First-principles data

Calculations on a complex of a vacancy on the O sublattice and substitutional Al on the Si site in alpha-quartz SiO₂ (P3₂21) (charge 0, spin 1/2, about C1 symmetry, nucleus: O with 2 Si at 1.60 to 1.62 Å, 1.6 Å from the atom with the most spin, the lower in isotropic coupling's size of 2 such) with r²SCAN on HSE06 geometries (remark: this charge is never the stable one) yield a ¹⁷O quadrupole coupling constant of -5.10 MHz and a site spin magnetisation (Voronoi-cell integration) of 0.071 electrons. With r²SCAN on HSE06 geometries, we obtain for Al on Hf's site in HfO2 (Pca21) (charge +1, spin 1, about C1 symmetry, nucleus: O with 3 Hf at 2.00 to 2.22 Å, 2.67 Å from the atom with the most spin) (remark: a lower, rearranged state exists; the electron may be partly the host's own) a ¹⁷O quadrupole coupling constant of 1.67 MHz and a site spin magnetisation (Voronoi-cell integration) of 0.064 electrons.